Calculated properties

Within G0W0@ωB97X-D3(BJ)//ωB97X-D3(BJ), gaseous SCl3 (name: sulfur trichloride) (remark: not checked against measurements) is found to have a binding energy of occupied level 7 (counted from the highest, with levels of like energy grouped) of 12.7 eV, a binding energy of occupied level 8 (counted from the highest, with levels of like energy grouped) of 13.4 eV, a binding energy of occupied level 9 (counted from the highest, with levels of like energy grouped) of 14.5 eV, a binding energy of occupied level 10 (counted from the highest, with levels of like energy grouped) of 15.1 eV, a binding energy of occupied level 11 (counted from the highest, with levels of like energy grouped) of 15.9 eV and a binding energy of occupied level 12 (counted from the highest, with levels of like energy grouped) of 16.2 eV.